Os2BeSi in Fm-3m, wavelength: 400, thickness: 10
functional: r2SCAN, for the best-conducting or the mean polarisation
lowest plasmon energy (best-conducting or mean polarization): 2.67 eV

SrSn3Sb4 in Pm-3m, wavelength: 633, thickness: 10
functional: PBE, for the best-conducting or the mean polarisation
lowest plasmon energy (best-conducting or mean polarization): 13.90 eV

BaN2 (barium pernitride) in I4/mmm
functional: r2SCAN+D3, for the best-conducting or the mean polarisation
lowest plasmon energy (best-conducting or mean polarization): 3.44 eV

AuTeSe in P2/c
functional: r2SCAN+rVV10, for the best-conducting or the mean polarisation
lowest plasmon energy (best-conducting or mean polarization): 18.35 eV

Sr2Mg3Al in P6_3/mmc
functional: r2SCAN, for the best-conducting or the mean polarisation
lowest plasmon energy (best-conducting or mean polarization): 10.18 eV

Na6Li2Hg in P4mm
functional: r2SCAN, for the best-conducting or the mean polarisation
lowest plasmon energy (best-conducting or mean polarization): 6.67 eV

LiCuGa in P63/mmc
functional: r2SCAN, for the best-conducting or the mean polarisation
lowest plasmon energy (best-conducting or mean polarization): 13.85 eV

CuHgS2 in I-42d
functional: r2SCAN, for the best-conducting or the mean polarisation
lowest plasmon energy (best-conducting or mean polarization): 1.90 eV

TlBaO3 in Imma
functional: r2SCAN, for the best-conducting or the mean polarisation
lowest plasmon energy (best-conducting or mean polarization): 2.53 eV

LiIn2Sb in P4/mmm
functional: r2SCAN, for the best-conducting or the mean polarisation
lowest plasmon energy (best-conducting or mean polarization): 12.22 eV

MoSi in Pm-3m, wavelength: 633, thickness: 10
functional: PBEsol, for the best-conducting or the mean polarisation
lowest plasmon energy (best-conducting or mean polarization): 2.93 eV

SrBi7 in Pm-3m
functional: r2SCAN, for the best-conducting or the mean polarisation
lowest plasmon energy (best-conducting or mean polarization): 4.40 eV